Formula & Symmetry & Theory & Remark & E$_{f}$ [eV per atom] & expt. \\
\hline
InGa2BN4 & P-4m2 & WC & doubtful: it includes the strain energy of another functional's geometry & -0.24 & - \\
TiHgS$_{2}$ & R$\bar{3}$m & DFT (PBEsol) & - & -1.02 & - \\
SrZrO$_{3}$ & R$\bar{3}$c & HSE06 hybrid DFT & - & -3.46 & SrZrO3 (Pnma): formation enthalpy = -1778.2 kJ/mol (298 K) \\
Nb$_{3}$Cr$_{2}$Mo$_{4}$ & P$\bar{3}$m1 & MACE-MPA-0 (machine-learned potential) & - & 0.04 & - \\
AgIn$_{8}$ & I4/mmm & BLYP & doubtful: it includes the strain energy of another functional's geometry & 0.12 & - \\
PbZn$_{4}$S$_{3}$Se$_{2}$ & R3m & MACE-MPA-0 (machine-learned potential) & - & -0.65 & - \\
Cd2Zn3Se5 & I-4m2 & DFT (PBEsol) & - & -0.61 & - \\
ordered PtSi$_{0.25}$Ge$_{0.75}$ & Pmm2 & OFR2 & doubtful: it includes the strain energy of another functional's geometry & 0.36 & - \\
MoPt$_{4}$ & R$\bar{3}$m & HSE06 hybrid DFT & - & -0.16 & - \\
FeIr$_{4}$Al$_{3}$ & P4/mmm & HSE06 hybrid DFT & - & -0.98 & - \\
Ti$_{3}$C & Cmcm & r2SCAN+rVV10 & doubtful: it includes the strain energy of another functional's geometry & -0.43 & - \\
Pd$_{9}$NiCu$_{2}$ & P4/mmm & PET-OMat-S (machine-learned potential) & - & -0.04 & - \\